Formula  System  Theory  Remark  Reaction energy ΔE = E(separated products) − E(separated reactants) [eV]  ΔE_rxn (separated reactants → adsorbed products, before desorption) [eV]
GaN(0001), with three Cl for every four top Ga atoms  etch step *GaCl + *N + HF(g) + HF(g) → *GaCl-F + *N-H + HF(g), where F is shared with Ga and Ga (HF splitting its H-F bond over GaCl and N, with a second HF as the proton's relay), at a site where one N atom starts bonded to Ga at 1.93, Ga at 1.94, Ga at 1.95, Ga at 1.98 Å, 1.05 nm² cell  HSE06-D3(BJ)//r2SCAN+rVV10  not checked against measurements; other bonds change too; the polar slab has an unscreened field; the product isn't quite the equation's  0.76  0.74